DFT results

C-type Y₂O₃, Al(Y)–Ca(Y), defect charge -1, C1 point symmetry | PBEsol at r2SCAN's lattice | mean Al–O distance (defect Al to 4 O neighbours): 1.877 Å
hexagonal La2O3 (space group P-3m1), Al on La's site next to Y on La's site, charge 0, C1 but nearly Cs symmetry | HSE06 at r2SCAN's lattice | mean Al–O distance (defect Al to 4 O neighbours): 1.797 Å
wurtzite ZnO, Al(Zn)–Cu(Zn), charge state +1, Cs symmetry | PBEsol at r2SCAN's lattice | mean Al–O distance (defect Al to 4 O neighbours): 1.800 Å